Calculated properties

Crystal; Space group; Theory; Remark; Total energy with respect to the Cm configuration with 68% unlike-atom pairs [meV atom⁻¹]
Cu2HgAl2S5; #9; vdW-DF3-opt2; doubtful: it includes the strain energy of another functional's geometry; 27.08